First-principles data

r2SCAN+rVV10 run on tetragonal K₂BaSnTe₄ (I4̄2m) finished: total magnetic moment per atom = 0.00 Bohr magnetons per atom
r2SCAN run on monoclinic Y₂O₂(O₂) (C2/m) finished: elongation of the equilibrium morphology = 1.14, flatness of the equilibrium crystal habit = 1, Wulff area fraction of the main facet family = 58 %, mean surface energy of the equilibrium morphology = 1.023 J/m^2, energy of formation of a 5 nm nanocrystal = -3.113 eV per atom, sphericity (Wulff construction) = 0.84